Computed values

At the transition-state theory on rev-vdW-DF2 on r2SCAN+rVV10 geometries level, one NH3 molecule in borophosphosilicate glass with three B and two P to 14 Si (modelled as Si28B6P4O75) (remark: not checked against measurements; the glass is a bond-switching model; may hold only below about 10^-1 Pa; uncertain by an order of magnitude or more; a real film may be far more permeable; in some cells a lower path may be missing, or the barrier is only a lower bound for its path) shows a log10 P (P in mol m⁻¹ s⁻¹ Pa⁻¹, dilute gas, 25 °C, median of 5 cells) of -24.3.